First-principles data

Crystal & Symmetry & Theory & Result \\
\hline
Ba$_2$FeSbO$_6$ & P4/mmm, tetragonal & hybrid DFT (HSE06) & theoretical least direct gap 3.58 eV; density 6.85 g/cm³ \\
NaLiAl$_2$Se$_4$ & Pm, monoclinic & HSEsol & theoretical least direct gap 2.81 eV; density 3.36 g/cm³; energy above competing phases 39 meV/atom \\